DFT results

| formula | symmetry | case | method | result | experiment |
|---|---|---|---|---|---|
| ZrCu<sub>3</sub>TeI<sub>5</sub> | P3<sub>1</sub> | - | r2SCAN+rVV10 | shear modulus 11 GPa; Young's modulus 29 GPa | - |
| ilmenite-type TiZnO<sub>3</sub> | - | - | HSE06 hybrid DFT | calculated least direct gap 4.79 eV | band gap 3.06 eV |
| YCu<sub>3</sub>Ga<sub>2</sub> intermetallic | P6/mmm | - | r2SCAN meta-GGA | width of the hyperbolic range of photon energy 0.00 eV; chroma C* 10; lightness L* 77; redness a* 0.00; yellowness b* 10; least plasma energy over polarisations 5.05 eV | - |
| hafnium zirconium aluminum silicide HfZrAlSi | Amm2 | (001) surface | DFT (PBEsol) | surface energy 2.10 J/m² | - |